Computed values

At the HSE level, a neutral carbon interstitial in MgY3Sc3Se8 (space group R-3m) (30-atom cell, from the pure elements) (remark: doubtful: it includes the strain energy of another functional's geometry) shows an E_form of 2.80 eV.
According to r²SCAN, Sn substituting for Nb (site 3 of 7) in Ti3Nb13 (space group Amm2) (1 in 26) has an a of 6.600 Å, a b of 9.366 Å, a unit cell dimension c of 9.271 Å, an average distance from the dopant site to its 8 nearest neighbors of 2.920 Å and a relative change in mean atomic volume of 0.356 %.
At the HSE level, Nb4Mn4Ni4Al3Ga (space group P-43m) (remark: doubtful: it includes the strain energy of another functional's geometry) shows a formation enthalpy of 0.08 eV/atom.
At the GGA-PBEsol level, FeCo3Ni8 (space group P-31m) shows a C13 of 128.8 GPa, a C33 of 435.1 GPa, a C44 of 91.99 GPa, a maximum spin magnetic moment on a single atom of 2.724 μ_B, a polycrystalline Poisson's ratio ν (Hill average) of 0.297 and an aggregate compressional wave velocity VP of 6.370 km s⁻¹.
At the HSE level, TlHgInBr3Cl3 (space group P1) (remark: doubtful: it includes the strain energy of another functional's geometry) shows an enthalpy of mixing ΔH_mix from the P312 end members TlHgInCl6 and TlHgInBr6 of -7.693 meV/atom.
At the rev-vdW-DF2 level, a neutral rhodium-on-aluminum antisite defect in Ca2Rh3Al (space group R-3m) (24-atom cell) shows a density of states N(E) averaged over approximately EF ± 0.4 eV of 0.723 states/eV per atom.
According to GGA-PBEsol, Ba3NiO4 (space group R-3c) has a maximum spin magnetic moment on a single atom of 1.244 μ_B.
According to LDA, a sheet of PtS2 (space group Pbca) (2 layers) has a conduction band minimum below the vacuum level of 4.28 eV.
At the GGA-PBEsol level, magnesium replacing bismuth in PtAgBi2 (space group P-3m1) (1 in 18) shows a density of states N(E) averaged over approximately EF ± 0.4 eV of 0.374 states/eV per atom.
According to r2SCAN+rVV10, a sheet of HfW2O8 (space group P-3m1) (3 layers) has a calculated electronic band gap of 4.21 eV.
At the r²SCAN level, Ag substituting for Fe in tetragonal Fe2B (space group I4/mcm) (1 in 16) shows a density of states N(E) averaged over approximately EF ± 0.4 eV of 0.424 states/eV per atom, a spin polarization near the Fermi level of -42.34 %, a total spin moment per cell of 34.89 μ_B and a maximum spin magnetic moment on a single atom of 2.626 μ_B.
At the r²SCAN level, Lu3Sc3Al2N (space group Fmm2) shows a vt (polycrystal) of 2.866 km s⁻¹ and a Debye characteristic temperature from elastic data of 343.8 K.